* OH-covered β-Ga2O3(010) (terminal hydroxyl density 5.8 nm⁻², bridging hydroxyl density 5.8 nm⁻²), Hf atom (in C11H25HfN3; bonded to 3 N and 5 C, and to O of the surface) of reacted HfCp(NMe2)3 (turned into C11H25HfN3 (with H2 from the slab, on O)), adsorbed at a surface density of 0.73 × 10¹⁴ per cm²: HSE06 ΔSCF on r2SCAN+rVV10 geometries (remark: not checked against measurements; other products may be lower; less sure for a transition metal in a compound) hafnium 4f7/2 binding energy minus that of hafnium bonded to 3 nitrogen and 5 carbon atoms in gaseous HfCp(NMe2)3 0.77 eV